Calculations on HfFe$_2$P$_2$ (space group P2$_1$/m, monoclinic) with r2SCAN meta-GGA yield a Fe–P nearest-neighbor distance of 2.08 angstrom and a Hf–P nearest-neighbor distance of 2.63 angstrom. With r2SCAN meta-GGA, we obtain for La$_8$IrCu$_2$ (space group C2/m, monoclinic) a DOS at the Fermi level of 0.81 per eV per atom. Calculations on LaRhCuSi$_2$ (space group I-4m2, tetragonal) with r2SCAN meta-GGA yield an occupation n_5d per La atom of 2.3, a barycentre of the filled part of the La 5d band referenced to the Fermi energy of -2.70 eV, an occupation n_4f per La atom of 0.2, a barycentre of the filled part of the La 4f band referenced to the Fermi energy of -2.17 eV, an occupation n_4d per Rh atom of 8.4 and a barycentre of the filled part of the Rh 4d band referenced to the Fermi energy of -2.81 eV. Calculations on Zn$_2$PdO$_4$ (space group P4$_1$22, tetragonal) with r2SCAN meta-GGA yield a Pugh's ratio B/G of 2.94, a longitudinal elastic wave velocity (v$_l$) of 6.28 km/s, a transverse wave speed c$_T$ of 3.04 km/s, an average sound speed v$_{avg}$ of 3.42 km/s, a Θ$_D$ of 458 K and a lower limit of lattice thermal conductivity of 1.4 W m⁻¹ K⁻¹. With r²SCAN+rVV10, we obtain for BaAg$_2$HfSe$_4$ (space group I222, orthorhombic) a formation energy relative to the convex hull of 91 meV per atom, a cohesive energy (E$_{coh}$) of 4.43 eV per atom, a theoretical density of 6.36 g cm⁻³ and a formation enthalpy with spin-orbit coupling of -1.168 eV per atom. Calculations on Sb$_2$Se (space group P-3m1, trigonal) with r²SCAN+rVV10 yield a C$_{11}$ of 92.7 GPa, a C$_{12}$ of 29.9 GPa, a C$_{13}$ of 25.5 GPa, a C$_{33}$ of 32.0 GPa, a C$_{44}$ of 28.6 GPa and a C$_{14}$ of -15.5 GPa. With r2SCAN meta-GGA, we obtain for Ba$_5$Ge$_3$ (space group P4/ncc, tetragonal) a shortest Ge–Ge distance of 2.61 angstrom and a Ba–Ge nearest-neighbor distance of 3.38 angstrom. Calculations on Ir$_2$InGa$_2$ (space group P4/mbm, tetragonal) with r2SCAN meta-GGA yield a B$_0$ of 180 GPa. With r²SCAN shifted to the HSE06 gap, we obtain for CsRbPdF6 (space group P3m1) an ordinary index n$_o$ at 589 nm (E ⊥ c) of 1.66 and a refractive index at 589 nm for light polarized along c of 1.64. Calculations on CoN$_2$F$_2$ (space group P-3m1, trigonal) with r²SCAN+rVV10 yield a Bader volume averaged over Co sites of 9.7 Å3, a Bader volume averaged over N sites of 15.6 Å3 and a Bader volume averaged over F sites of 13.5 Å3. Calculations on TiPd2Au (space group P4/mmm) with r2SCAN meta-GGA yield a N(E$_F$) with SOC of 0.53 per eV per atom. Calculations on Co6NiAs4 (space group P-6m2) with r2SCAN meta-GGA yield a Co–As nearest-neighbor distance of 2.22 angstrom and a Ni–As nearest-neighbor distance of 2.66 angstrom. Calculations on La$_4$RuIr (space group Cmmm, orthorhombic) with r2SCAN meta-GGA yield a free-carrier plasma frequency of 2.62 eV, an rms Fermi velocity ⟨v_F²⟩^(1/2) of 3.67 ×10⁵ m/s, a product of resistivity and mean free path of 27.2 ×10⁻¹⁶ Ω m², a lowest plasma frequency ω$_p$ of 2.40 eV, a maximum plasma energy ħω_p of 2.91 eV and a product of resistivity and electron mean free path along the most favourable axis of 21.9 ×10⁻¹⁶ Ω m². Calculations on AgAl$_6$ (space group R-3, rhombohedral) with r2SCAN meta-GGA yield a mean atomic volume of 16.2 Å3/atom. With r2SCAN meta-GGA, we obtain for Y3Co2Sn3 (space group Cmcm) an occupation n_4d per Y atom of 2.1, a barycentre of the filled part of the Y 4d band referenced to the Fermi energy of -2.05 eV, an occupation n_3d per Co atom of 7.8, a barycentre of the filled part of the Co 3d band referenced to the Fermi energy of -1.92 eV, an occupation n_5s per Sn atom of 1.4 and a barycentre of the filled part of the Sn 5s band referenced to the Fermi energy of -7.72 eV. With r2SCAN meta-GGA, we obtain for Ti$_6$IrAs$_2$ (space group P-62m, hexagonal) a B$_0$ of 145 GPa. Calculations on V4FeRu5 (space group P4/mmm) with r2SCAN meta-GGA yield a real part of the dielectric function at 633 nm of 12 and an optical dielectric constant (imaginary part, 633 nm) of 36. With r2SCAN meta-GGA, we obtain for ordered Sr$_{0.8125}$Ca$_{0.1875}$ (space group Amm2, orthorhombic) a mean atomic volume of 54.2 Å3/atom. Calculations on SrMnSeO$_6$ (space group P312, trigonal) with r²SCAN+U yield a C$_{11}$ of 261 GPa, a C$_{12}$ of 105 GPa, a C$_{13}$ of 61.0 GPa, a C$_{33}$ of 147 GPa, a C$_{44}$ of 47.6 GPa and a C$_{15}$ of -21.0 GPa. Calculations on InAl$_2$Ge$_2$ (space group P-3m1, trigonal) with r2SCAN meta-GGA yield an occupation n_4s per Ge atom of 1.3, a barycentre of the filled part of the Ge 4s band referenced to the Fermi energy of -8.55 eV, an occupation n_4p per Ge atom of 3.1 and a barycentre of the filled part of the Ge 4p band referenced to the Fermi energy of -3.22 eV. With r2SCAN meta-GGA, we obtain for Ca$_3$MgO (space group Pm-3m, cubic) an occupation n_2p per O atom of 5.5 and a barycentre of the filled part of the O 2p band referenced to the Fermi energy of -4.58 eV. With r2SCAN meta-GGA, we obtain for GdRhO$_3$ (space group Pnma, orthorhombic) a formation energy of -2.38 eV per atom. With r2SCAN meta-GGA, we obtain for Sc$_2$MgZr$_2$ (space group P-3m1, trigonal) a perceptual lightness L* of 81, a CIELAB a* of -1, a color parameter b* of -2 and a chroma in the CIE L*a*b* colour space of 3. With HSE06 hybrid DFT, we obtain for RbTlUBr6 (space group P-31c) a computed smallest direct band-gap energy E$_g$,dir of 2.98 eV.